First-principles data

According to DFT (PBEsol), V6Ga2C(101) (I4/mmm, no. 139) (17.6-Å-thick slab) has a density of states within about 0.2 eV of the Fermi level of 0.838 states/eV per atom.
According to MS-B86bl, the (101) surface of VRh (P4/mmm) (10.8 Å film) (remark: doubtful: the cells may differ in a second way, such as a distortion that only some of them made, so their differences needn't come from the stated change) has a density of states within about 0.2 eV of the Fermi level of 0.848 states/eV per atom.
According to HSE03, the (001) surface of WPt2 (Cmcm) (9.0 Å film) has a density of states within about 0.2 eV of the Fermi level of 0.466 states/eV per atom.
According to r2SCAN meta-GGA, V2Mo3(10-11) (R-3m, no. 166) (3.6-Å-thick slab) has a density of states within about 0.2 eV of the Fermi level of 1.484 states/eV per atom.
At the MS-PBEl level, the (110) surface of MgWRh2 (P4/mmm) (8.1 Å film) shows a density of states within about 0.2 eV of the Fermi level of 0.753 states/eV per atom.
At the r2SCAN meta-GGA level, a (10-10) film of Zr8NO2 (around 12 Å in thickness, indices relative to the ordered structure's axes, outermost O exchanged for C) shows a density of states within about 0.2 eV of the Fermi level of 0.661 states/eV per atom.
According to r2SCAN+rVV10, the (100) surface of Fe2PdAl2B2 (Cmmm) (7.2 Å film) has a density of states within about 0.2 eV of the Fermi level of 0.407 states/eV per atom, a spin polarisation near the Fermi level of -31.72 % and a largest spin moment on one atom of 2.156 μB.
According to r2SCAN meta-GGA, the (110) surface of Sc3CoCu2 (P4/mmm) (8.9 Å film) has a density of states within about 0.2 eV of the Fermi level of 0.730 states/eV per atom, a spin polarisation near the Fermi level of 2.66 % and a largest spin moment on one atom of 1.382 μB.
According to DFT-LDA, the (110) surface of RhAu2Zn3 (P4/mmm) (4.3 Å film) (remark: doubtful) has a density of states within about 0.2 eV of the Fermi level of 0.554 states/eV per atom.
At the rev-vdW-DF2 level, the (100) surface of CaScPt2Al (I-4m2) (12.5 Å film) shows a density of states within about 0.2 eV of the Fermi level of 0.558 states/eV per atom.
At the DFT (PBEsol) level, Ta2Mo5(0001) (R-3m, no. 166) (19.3-Å-thick slab) shows a density of states within about 0.2 eV of the Fermi level of 0.623 states/eV per atom.
According to DFT (PBEsol), TiFe2Al5(100) (I4/mmm, no. 139) (3.9-Å-thick slab) (remark: doubtful) has a density of states within about 0.2 eV of the Fermi level of 0.905 states/eV per atom.
At the HSE06 hybrid DFT level, V4MoPt5(110) (P4/mmm, no. 123) (5.7-Å-thick slab) shows a density of states within about 0.2 eV of the Fermi level of 0.813 states/eV per atom.
At the DFT (PBEsol) level, Pd4Au5(100) (I4/mmm, no. 139) (17.0-Å-thick slab) shows a density of states within about 0.2 eV of the Fermi level of 0.716 states/eV per atom.
At the r2SCAN meta-GGA level, a (100) film of MnPd2Ga (~8 Å thick ({110} of the parent tetragonal lattice)) (remark: doubtful) shows a density of states within about 0.2 eV of the Fermi level of 0.431 states/eV per atom and a spin polarisation near the Fermi level of -13.88 %.
According to DFT-LDA, a (10-10) film of YAgSn (approx. thickness 8 Å, Au instead of the outermost Ag) has a density of states within about 0.2 eV of the Fermi level of 0.632 states/eV per atom.
According to HSE06 hybrid DFT, Sc2AsS(10-10) (R-3m, no. 166) (10.8-Å-thick slab) has a density of states within about 0.2 eV of the Fermi level of 0.330 states/eV per atom.
At the WC level, Ti3Ru (P4/mmm, no. 123) shows a density of states within about 0.2 eV of the Fermi level of 1.280 states/eV per atom and a mean Fermi velocity of 2.765 10⁵ m/s.
At the HSE06 hybrid DFT level, In4Sn5 (C2/m, no. 12) shows a density of states within about 0.2 eV of the Fermi level of 0.416 states/eV per atom.
At the BEEF-vdW level, Hf2S (P63/mmc) shows a density of states within about 0.2 eV of the Fermi level of 0.408 states/eV per atom.
At the DFT (PBEsol) level, HfTiCoIn (P4mm, no. 99) shows a density of states within about 0.2 eV of the Fermi level of 1.186 states/eV per atom, a mean Fermi velocity of 1.975 10⁵ m/s, a spin polarisation near the Fermi level of 2.49 % and a largest spin moment on one atom of 0.694 μB.
At the DFT (PBEsol) level, WAs2(010) (C2/m, no. 12) (9.9-Å-thick slab) shows a density of states within about 0.2 eV of the Fermi level of 0.451 states/eV per atom.
According to r2SCAN+SOC, LaPdGa2Si(100) (Imm2, no. 44) (8.4-Å-thick slab) has a density of states within about 0.2 eV of the Fermi level of 0.448 states/eV per atom.
According to DFT (PBEsol), CoNi2Zn(10-10) (R-3m, no. 166) (5.1-Å-thick slab) has a density of states within about 0.2 eV of the Fermi level of 1.229 states/eV per atom, a spin polarisation near the Fermi level of -61.76 % and a largest spin moment on one atom of 1.876 μB.
According to r2SCAN meta-GGA, the (100) surface of WPtNi (I4mm) (5.4 Å film) has a density of states within about 0.2 eV of the Fermi level of 1.030 states/eV per atom.
At the HSE06 hybrid DFT level, AuBi(10-10) (P63/mmc, no. 194) (11.9-Å-thick slab) shows a density of states within about 0.2 eV of the Fermi level of 0.329 states/eV per atom.
According to DFT (PBEsol), LaNiGe (P4/nmm, no. 129) has a density of states within about 0.2 eV of the Fermi level of 0.855 states/eV per atom.
At the optB88-vdW level, BaMg2Ag4Zn(11-20) (R-3m, no. 166) (11.5-Å-thick slab) shows a density of states within about 0.2 eV of the Fermi level of 0.483 states/eV per atom.
At the DFT (PBEsol) level, a (110) film of Sc2ZnGa (approx. thickness 9 Å, Au instead of the outermost Ga) shows a density of states within about 0.2 eV of the Fermi level of 0.805 states/eV per atom.
According to DFT (PBEsol), a (001) film of Ca2ScO3 (approximately 10 Å thick, {110} in cubic notation, with strontium replacing the outermost calcium) has a density of states within about 0.2 eV of the Fermi level of 0.257 states/eV per atom.
According to vdW-DF2, the (11-20) surface of Ru2Rh2Co3 (R3m) (5.2 Å film) has a density of states within about 0.2 eV of the Fermi level of 1.401 states/eV per atom, a spin polarisation near the Fermi level of -24.94 % and a largest spin moment on one atom of 1.874 μB.
According to r2SCAN-L, ZrIr2Zn(110) (Fm-3m, no. 225) (6.6-Å-thick slab) (remark: doubtful) has a density of states within about 0.2 eV of the Fermi level of 0.613 states/eV per atom.